compound & case & functional & remark & out-of-plane polar cation–anion displacement in cation layer 19 [Å] & out-of-plane polar cation–anion displacement in cation layer 20 [Å] & out-of-plane polar cation–anion displacement in cation layer 21 [Å] & out-of-plane polar cation–anion displacement in cation layer 22 [Å] & out-of-plane polar cation–anion displacement in cation layer 23 [Å] & out-of-plane polar cation–anion displacement in cation layer 24 [Å] \\
\hline
a shorted capacitor of tetragonal (P4mm) BaTiO3 (001) between Pt(001) electrodes & 25 cation planes thick, ending in TiO2, fcc Pt strained to fit the film, abrupt single-domain model, planes counted from the interface that the polarization points away from & r2SCAN+rVV10 & not checked against measurements & 0.12 & 0.10 & 0.11 & 0.09 & 0.10 & 0.06 \\
P4mm BaTiO$_{3}$(001) ferroelectric capacitor with SrO-terminated SrRuO$_{3}$(001) top and bottom electrodes in short circuit & 25 cation planes thick, ending in TiO2, cubic perovskite SrRuO3 strained to fit the film, abrupt single-domain model, planes counted from the interface that the polarization points away from & r2SCAN+rVV10 & not checked against measurements & 0.11 & 0.09 & 0.11 & 0.09 & 0.11 & 0.10 \\